r2SCAN-L run on PtTiSe3Te (P3m1, #156), substitutional Rh on the Pt site (RhPt), site fraction 1/4 finished: density of electronic states g(E) within roughly 0.4 eV on either side of the Fermi level = 0.518 states/eV per atom
rMS-RPBEl run on Mg4Au3Ga (P4/mmm), neutral Mg vacancy (8-fold site), 32-atom cell (remark: doubtful) finished: density of electronic states g(E) within roughly 0.4 eV on either side of the Fermi level = 0.283 states/eV per atom